Task: estimate the r²SCAN+rVV10 result for NaGdSe₂ (R3̄m, #166).
Answer: mean spins with what they induce (Gd) 7 μB

Task: estimate the r2SCAN meta-GGA result for Cs₃MnO₃ (P1̄, #2).
Answer: mean spins with what they induce (Mn) 3.95 μB

Task: estimate the r2SCAN meta-GGA result for Mn₃SeI₇ (P3m1, #156).
Answer: mean spins with what they induce (Mn) 4 μB

Task: estimate the r2SCAN meta-GGA result for BaMgRu₂O₈ (P3̄, #147).
Answer: mean spins with what they induce (Ru) 2 μB

Task: estimate the r²SCAN+U result for CrSnGeO₆ (P4₂nm, #102).
Answer: mean spins with what they induce (Cr) 2 μB

Task: estimate the r2SCAN meta-GGA result for Sr₂AuRhO₆ (C2/m, #12).
Answer: mean spins with what they induce (Rh) 2 μB

Q: What does r2SCAN meta-GGA give for LiMoO₂ (C2/m, #12)?
A: The mean spins with what they induce (Mo) is 2.26 μB.

Task: estimate the r2SCAN meta-GGA result for KFeVS₃ (P2₁/m, #11).
Answer: mean spins with what they induce (Fe) 3.57 μB and mean spins with what they induce (V) 1.91 μB

Q: What does r2SCAN meta-GGA give for CuNi₃O₄ (Cmmm, #65)?
A: The mean spins with what they induce (Cu) is 0.75 μB.

Task: estimate the r²SCAN+U result for AlVF₆ (R3̄, #148).
Answer: mean spins with what they induce (V) 2 μB

Q: What does r²SCAN+U give for CaMoF5 (C2/c)?
A: The mean spins with what they induce (Mo) is 3 μB.

Task: estimate the r2SCAN meta-GGA result for CrSbSe (P2₁/c, #14).
Answer: mean spins with what they induce (Cr) 3 μB

Q: What does r²SCAN+U give for pyrochlore Y₂Mn₂O₇?
A: The mean spins with what they induce (Mn) is 3 μB.

Q: What does r²SCAN+U give for ScTaVO6 (P42nm)?
A: The mean spins with what they induce (V) is 1 μB.

Q: What does r2SCAN meta-GGA give for CaAuF₄ (I4/mcm, #140)?
A: The mean spins with what they induce (Au) is 1 μB.

Q: What does r2SCAN meta-GGA give for KBaGdWO₆ (F4̄3m, #216)?
A: The mean spins with what they induce (Gd) is 7 μB.